Simulation summary

* free-standing (101) slab of polar orthorhombic (Pca21) ZrO₂ with 8 cation layers, polar c axis, 3 NH substituting for O per face in a 37 Å² surface cell: LDA on r2SCAN+rVV10 geometries (remark: not checked against measurements; includes the effect of the field from its faces' net charge; the bare film is only metastable; it may have no barrier to the lower form; only metastable) reaction energy relative to the bare film per O replaced by NH, with NH₃ consumed and H₂O released (negative if favorable) 0.912 eV